| Formula | Symmetry | Method | Remark | Bulk over shear modulus | Longitudinal sound speed [km/s] | Transverse sound speed [km/s] | Mean sound speed [km/s] | Debye temperature [K] | Minimum lattice thermal conductivity [W/(m K)] |
|---|---|---|---|---|---|---|---|---|---|
| hexagonal Ir3ScB4 | P63/m | r²SCAN | metallic, and in good metals electrons carry most of the heat | 2.38 | 5.78 | 3.00 | 3.36 | 453 | 1.3 |
| tetragonal GaZn7Y2 | P-4m2 | r²SCAN | metallic, and in good metals electrons carry most of the heat | 2.14 | 4.61 | 2.47 | 2.76 | 315 | 0.78 |
| tetragonal ZnAu5Ag2 | I4/mmm | r²SCAN | metallic, and in good metals electrons carry most of the heat | 5.48 | 3.30 | 1.27 | 1.44 | 166 | 0.49 |
| YPo | Fm-3m | r2SCAN+rVV10 | metallic, and in good metals electrons carry most of the heat | 3.67 | 3.21 | 1.44 | 1.62 | 153 | 0.34 |
| C11H7N5 | Cc | r2SCAN+rVV10 | - | 3.02 | 3.61 | 1.73 | 1.95 | 269 | 0.85 |
| rhombohedral Al8NbHf3 | R3m | r²SCAN | metallic, and in good metals electrons carry most of the heat | 1.30 | 6.21 | 3.83 | 4.22 | 491 | 1.2 |
| tetragonal Sc2BaAs2O | P4/mmm | r²SCAN | metallic, and in good metals electrons carry most of the heat | 1.53 | 5.01 | 2.96 | 3.28 | 348 | 0.77 |
| tetragonal BiPd6Cr | P4/mmm | r²SCAN | metallic, and in good metals electrons carry most of the heat | 3.30 | 4.31 | 2.00 | 2.25 | 266 | 0.73 |
| triclinic Pd6Mg2BP | P-1 | r²SCAN | metallic, and in good metals electrons carry most of the heat | 4.37 | 4.60 | 1.92 | 2.18 | 262 | 0.77 |
| orthorhombic Na2SrVO9P2 | Pnma | r2SCAN+U | - | 1.77 | 6.56 | 3.72 | 4.14 | 538 | 1.5 |
| monoclinic RhCa2F8 | C2/m | r²SCAN | - | 2.70 | 5.34 | 2.66 | 2.98 | 374 | 1.0 |
| NdFe4P12 | Im-3 | r²SCAN | metallic, and in good metals electrons carry most of the heat | 1.28 | 8.06 | 4.99 | 5.50 | 681 | 1.7 |